[r²SCAN+rVV10] Si(100)-(2×1), with one H on each dimer atom, loss peak (mostly the Si-H stretch of SiH bonded to three Si) in the infrared difference spectrum (after less before, reacting groups only, field normal to the surface, 20 cm-1 line width) of the step Si-H* + Hf(NEtMe)4 → Si-Hf(NEtMe)3* + HNEtMe, 1.2 nm² cell (remark: the product may have lower forms): harmonic wavenumber = 2157 cm-1
[B2GP-PLYP-D3(BJ)//ωB97X-D3(BJ)] removal of one fluorine atom from an isolated NbF3Cl2 molecule to leave NbF2Cl2 (remark: not checked against measurements): bond dissociation energy at 0 K = 4.90 eV
[PBE0-D3(BJ)//ωB97X-D3(BJ)] gas-phase ligand-exchange reaction MoOCl4 + SiH(CH3)3 → MoH(O)Cl3 + SiCl(CH3)3 (remark: not checked against measurements): activation enthalpy at 298 K (from separated reactants, singlet path) = 40.4 kJ/mol
[r²SCAN on HSE06 geometries] wurtzite GaN, germanium incorporated on the nitrogen sublattice (Ge_N), charge +2, spin 3/2, about C3v symmetry, nucleus: N with 4 Ga at 1.90 to 1.96 Å, 3.32 Å from the atom with the most spin, mean of 3 alike: quadrupole coupling eQVzz/h of ¹⁴N = 0.45 MHz, net spin on the atom (in its Voronoi cell) = 0.079 electrons
[r²SCAN+rVV10] NH2/NH-terminated β-Si3N4(0001) (6.0 NH2 nm⁻², 6.0 NH nm⁻²), band of the scissor of NH2 bonded to two Si (one mode per cell) at the reacting site after the step N-MoF5* + NH3 → N-MoF4(NH2)* + HF (earlier: MoF6 binds at N-H and loses F as HF; one surface proton had also moved), 1.5 nm² cell (remark: not checked against measurements; the product may have lower forms): infrared intensity (per cell, field normal to the surface) = 32 km/mol
[PBE0-D3(BJ)/SMD//B3LYP-D4] aqueous Si-Si bond oxidation reaction Si(SiH3)2(OH)-SiH3 + HOCl (cluster model of silicon), 3 further explicit waters, etchant at 1 mol/L, an alternative to the lowest path found, multistep oxidation (remark: this method missed its lab check): Gibbs energy barrier at 25 °C (largest rise from the reactants or any minimum reached first) = 79.1 kJ/mol
[rev-vdW-DF2//r²SCAN+rVV10] fluorinated β-Ga2O3(010) with 11.6×10¹⁴ F/cm², reaction Ga(C2H5)* + F* + C2H6(g) → Ga(C2H5)2* + HF(g) at a top Ga atom (originally bonded to 3 F and 2 O), 1.37 nm² cell (remark: not checked against measurements; a state may be metastable; the surface is metastable, as it has a lower form): reaction energy of the ligand's uptake = 1.87 eV
[CCSD(T)//ωB97X-D3(BJ)] removal of one iodine atom from an isolated TaCl3I molecule to leave TaCl3 (remark: not checked against measurements; includes a large, rough spin-orbit shift; a ground state's spin is unsure): bond dissociation energy at 0 K = 2.82 eV